Simulation summary

According to HISS, a near-interface O vacancy with incorporated NH in model 2 of the a-SiO2/a-InGaZnO4 stack (within non-crystalline InGaZnO4, 0.5 Å from interface no. 2) (remark: one site in one model; the defect moves or rebonds away from this site; a lower structure may be missing; not checked against measurements) has a reaction energy for passivation with N2 and H2 molecules as sources and sinks of atoms (negative if exothermic), EF at mid-gap of amorphous InGaZnO4 of 1.20 eV and an energy change on passivating with NH3 and liberating H2 (negative if exothermic), EF at mid-gap of amorphous InGaZnO4 of 2.42 eV.
At the r²SCAN level, an O vacancy with added NH near the interface of amorphous HfO2 on amorphous In2O3 (6.5 Å into the amorphous In2O3 from interface 1) (remark: one site in one model; a lower structure may be missing; the passivant doesn't stay bonded at the defect; not checked against measurements) shows a reaction energy for passivation with N2 and H2 molecules as sources and sinks of atoms (negative if exothermic), EF at mid-gap of amorphous In2O3 of 0.76 eV and an energy change on passivating with NH3 and liberating H2 (negative if exothermic), EF at mid-gap of amorphous In2O3 of 1.75 eV.